Computed values

compound, functional, remark, result
"1T-HfS₂ (monolayer, free-standing), defect: Hf adatom", r2SCAN+rVV10, a further charge may be stable, most stable charge state for EF at midgap 1 e
Ga adatom on free-standing monolayer 2H-WSe₂, dielectric-dependent range-separated hybrid r2SCAN, a charge is only barely stable, most stable charge state for EF at midgap 1 e; highest thermodynamically stable charge state 1 e; minimum stable charge state -1 e
Nb interstitial inside the layer of free-standing monolayer 2H-MoS₂, DFT-HSE06, -, most stable charge state for EF at midgap 0.00 e; highest thermodynamically stable charge state 1 e; minimum stable charge state -1 e
Y on Mo's site beside a vacancy of Se in free-standing monolayer 2H-MoSe2, DFT-HSE06, -, most stable charge state for EF at midgap -1 e; highest thermodynamically stable charge state 0.00 e; minimum stable charge state -2 e
O on N's site beside O on N's site in free-standing monolayer h-BN, rev-vdW-DF2, -, most stable charge state for EF at midgap 0.00 e
free-standing WSi₂N₄ monolayer with C on an outer N site, rev-vdW-DF2, -, most stable charge state for EF at midgap -1 e
OH on Se's site in free-standing monolayer GeSe (puckered), r2SCAN+rVV10, -, most stable charge state for EF at midgap -1 e
Mo-site Fe paired with a neighbouring Te vacancy in free-standing ML 2H-MoTe₂, r2SCAN+rVV10, -, most stable charge state for EF at midgap 0.00 e